Simulation summary

ligand-exchange intermediate for ZrCl4(g) + BBr3(g) → ZrBrCl3(g) + BBr2Cl(g), singlet, with both the old and the new bonds | ωB97X-D3(BJ) | Zr-Cl distance (bond that the reaction breaks) 2.70 Å | Zr-Cl Mayer bond order (bond that the reaction breaks) 0.43 | B-Br distance (bond that the reaction breaks) 2.05 Å | B-Br Mayer bond order (bond that the reaction breaks) 0.92 | Zr-Br distance (bond that the reaction forms) 2.80 Å | Zr-Br Mayer bond order (bond that the reaction forms) 0.48